Computed values

Formula; System; Method; Remark; Total cross section for ionization by electron impact at 10 eV [Å²]; Total cross section for ionization by electron impact at 12 eV [Å²]; Total cross section for ionization by electron impact at 15 eV [Å²]; Total cross section for ionization by electron impact at 20 eV [Å²]; Total cross section for ionization by electron impact at 30 eV [Å²]; Total cross section for ionization by electron impact at 50 eV [Å²]
gaseous NbOCl2; name: dichlorooxoniobium; binary-encounter-Bethe (BEB) theory on G0W0 levels//ωB97X-D3(BJ); not checked against measurements; 0.0578; 0.206; 1.67; 4.72; 8.62; 11.8
gaseous Rh(PF3)3; name: tris(trifluorophosphine)rhodium; binary-encounter-Bethe (BEB) theory on G0W0 levels//ωB97X-D3(BJ); not checked against measurements; 0.298; 1.10; 2.44; 5.70; 12.8; 20.0
gaseous HfCp(OH)3; name: (cyclopentadienyl)trihydroxohafnium; binary-encounter-Bethe (BEB) theory on G0W0 levels//ωB97X-D3(BJ); not checked against measurements; 0.261; 1.16; 3.62; 8.32; 15.1; 21.0
gaseous GaMe3(C2H4); name: (ethylene)trimethylgallium; binary-encounter-Bethe (BEB) theory on G0W0 levels//ωB97X-D3(BJ); not checked against measurements; 0.158; 0.860; 2.79; 7.12; 13.3; 18.0
gaseous ZnCl(NH2); name: amidochlorozinc; binary-encounter-Bethe (BEB) theory on G0W0 levels//ωB97X-D3(BJ); not checked against measurements; 0.0112; 0.292; 1.40; 3.29; 5.98; 8.33
gaseous [AlMe2(OiPr)]2; name: isopropoxodimethylaluminium dimer; binary-encounter-Bethe (BEB) theory on G0W0 levels//ωB97X-D3(BJ); not checked against measurements; 0.165; 1.12; 5.02; 14.1; 27.2; 37.6
gaseous Mn(SiH3)(CO)4; name: tetracarbonyl(silyl)manganese; binary-encounter-Bethe (BEB) theory on Hartree-Fock orbitals with an ωB97M-V threshold; not checked against measurements; 0.239; 0.780; 2.02; 4.49; 9.88; 15.0
gaseous MnS; name: manganese monosulfide; binary-encounter-Bethe (BEB) theory on G0W0 levels//ωB97X-D3(BJ); not checked against measurements; 0.860; 2.04; 3.65; 5.63; 7.93; 9.25
gaseous TeF2; name: tellurium difluoride; binary-encounter-Bethe (BEB) theory on G0W0 levels//ωB97X-D3(BJ); not checked against measurements; 0.170; 0.554; 1.07; 2.36; 4.38; 6.17
gaseous Sc(SMe)3; name: tris(methanethiolato)scandium; binary-encounter-Bethe (BEB) theory on G0W0 levels//ωB97X-D3(BJ); not checked against measurements; 0.650; 2.85; 6.39; 12.4; 20.2; 25.4